Rh on Si's site in diamond cubic Si (space group Fd-3m) (neutral, 1 unpaired electron, 1e20 defects/cm³) was studied in PBEsol (partly with r²SCAN force constants) + T-matrix and Boltzmann transport (remark: the same calculation in r2SCAN missed its lab check; leaves out scattering by the defect's spin or reorientation; rough, as its electronic state depends on the k-points), where its ⟨τph-def⁻¹⟩ at 1 THz equals 3.2 ns⁻¹, its ⟨τph-def⁻¹⟩ at 1.5 THz equals 83 ns⁻¹, its ⟨τph-def⁻¹⟩ at 2 THz equals 300 ns⁻¹, its ⟨τph-def⁻¹⟩ at 3 THz equals 160 ns⁻¹, its ⟨τph-def⁻¹⟩ at 4 THz equals 100 ns⁻¹ and its ⟨τph-def⁻¹⟩ at 6 THz equals 100 ns⁻¹.

Within r²SCAN + T-matrix and Boltzmann transport, a Pt dopant on a Zn site (Pt_{Zn}) in zinc monoxide (ZnO) (neutral defect with 2 unpaired electrons, Pt moved off its site, 1 × 10²⁰ defects per cm³) (remark: this method missed its lab check; leaves out scattering by the defect's spin or reorientation; rough, as an atom is too loosely held to be harmonic) is found to have a ⟨τph-def⁻¹⟩ at 1.5 THz of 16 ns⁻¹, a ⟨τph-def⁻¹⟩ at 2 THz of 53 ns⁻¹, a ⟨τph-def⁻¹⟩ at 3 THz of 57 ns⁻¹ and a ⟨τph-def⁻¹⟩ at 4 THz of 52 ns⁻¹.